{"formula": "hexagonal vanadium diboride", "case": "sodium substituting for vanadium (Na_V), 1 in 8", "xc": "PBEsol", "density of states within about 0.4 eV of the Fermi level [states/eV per atom]": 0.336}
{"formula": "MoTa6", "case": "(10-11)-oriented film, about 8 Å thick ({653} on the underlying cubic axes)", "xc": "r2SCAN", "work function [eV]": 3.88}